DFT results

## initially unpassivated, dimerized germanium (100) in the buckled p(2×2) structure, after adsorbing 12.5 sulfur atoms per nm², reaction H2S(g) → S(surface) + H2(g), lateral cell area of 1.28 nm²
HSE06//r²SCAN+rVV10 results
remark: r2SCAN+rVV10 missed its lab check on metals; a rebuilt layer, which a real surface needn't reach
coverage-averaged reaction energy, 0 → this coverage: -0.49 eV

## initially bare W(110), after adsorbing 3.5 N per nm², reaction NH3(g) → N(surface) + 3/2 H2(g), 0.85 nm² cell
r²SCAN+rVV10 results
remark: this method missed its lab check
coverage-averaged reaction energy, 0 → this coverage: -1.28 eV

## (101) face of fluorinated anatase TiO₂ (terminal F: 5.2 per nm², bridging F: 5.2 per nm²) after 5.2 O per nm² were each replaced by 2 F atoms, reaction O(surface) + F2(g) → 2 F(surface) + 1/2 O2(g), lateral cell area of 1.16 nm²
r²SCAN+rVV10 results
remark: not checked against measurements; a rebuilt layer, which a real surface needn't reach
coverage-averaged reaction energy, 0 → this coverage: -4.03 eV

## initially bare Pd(111), after adsorbing 15.3 O per nm², reaction 1/2 O2(g) → O(surface), 0.79 nm² cell
r²SCAN+rVV10 results
remark: this method missed its lab check; a rebuilt layer, which a real surface needn't reach; its electronic state is in doubt; r2SCAN+rVV10's magnetism here may be an artefact
coverage-averaged reaction energy, 0 → this coverage: -0.93 eV
coverage-averaged reaction energy, 11.5 nm⁻² → this coverage: -0.77 eV

## initially bare Si(111), with adatoms and rest atoms (2×2), after adsorbing 3.9 I per nm², reaction 1/2 I2(g) → I(surface), 1.53 nm² cell
RPBE//r²SCAN+rVV10 results
remark: r2SCAN+rVV10 missed its lab check on metals; a rebuilt layer, which a real surface needn't reach
coverage-averaged reaction energy, 0 → this coverage: -1.58 eV
coverage-averaged reaction energy, 2.6 nm⁻² → this coverage: -1.60 eV

## CoSi₂(111) with Si–Co–Si trilayer termination and 3.6 Cl atoms nm⁻² adsorbed on the initially clean surface, reaction 1/2 Cl2(g) → Cl(surface), lateral cell area of 1.10 nm²
r²SCAN+rVV10 results
remark: not checked against measurements
coverage-averaged reaction energy, 0 → this coverage: -2.24 eV
coverage-averaged reaction energy, 0.9 nm⁻² → this coverage: -2.28 eV

## GaN(10-10), with one F on each top Ga and one H on each top N, after replacing 4.1 N per nm² by 3 F each, reaction N(surface) + 3 HF(g) → 3 F(surface) + NH3(g), 0.99 nm² cell
HSE06//r²SCAN+rVV10 results
remark: not checked against measurements
coverage-averaged reaction energy, 0 → this coverage: -1.12 eV
coverage-averaged reaction energy, 3.0 nm⁻² → this coverage: -1.20 eV

## Br-covered Mo(211) at a coverage of 6.2 Br atoms/nm², starting from the clean surface, reaction HBr(g) → Br(surface) + 1/2 H2(g), lateral cell area of 0.97 nm²
rev-vdW-DF2//r²SCAN+rVV10 results
remark: r2SCAN+rVV10 missed its lab check; r2SCAN+rVV10's magnetism here may be an artefact
coverage-averaged reaction energy, 0 → this coverage: -2.36 eV

## F-covered Au(100) at a coverage of 23.8 F atoms/nm², starting from the clean surface, reaction F(g) → F(surface), lateral cell area of 1.34 nm²
r²SCAN+rVV10 results
remark: this method missed its lab check; a rebuilt layer, which a real surface needn't reach
coverage-averaged reaction energy, 0 → this coverage: -2.63 eV

## GaAs (110) surface, bare before adsorption, with 5.9 × 10¹⁴ F atoms/cm² adsorbed, reaction F(g) → F(surface), lateral cell area of 1.35 nm²
r²SCAN+rVV10 results
remark: this method missed its lab check on metals; a rebuilt layer, which a real surface needn't reach
coverage-averaged reaction energy, 0 → this coverage: -4.47 eV

## ZrN (100) surface, bare before adsorption, with 4.8 × 10¹⁴ Br atoms/cm² adsorbed, reaction 1/2 Br2(g) → Br(surface), lateral cell area of 0.84 nm²
r²SCAN+rVV10 results
remark: not checked against measurements
coverage-averaged reaction energy, 0 → this coverage: -2.96 eV
coverage-averaged reaction energy, 2.4 nm⁻² → this coverage: -2.81 eV

## S-covered Ir(100) at a coverage of 10.2 S atoms/nm², starting from the clean surface, reaction H2S(g) → S(surface) + H2(g), lateral cell area of 1.18 nm²
RPBE//r²SCAN+rVV10 results
remark: r2SCAN+rVV10 missed its lab check
coverage-averaged reaction energy, 0 → this coverage: -1.08 eV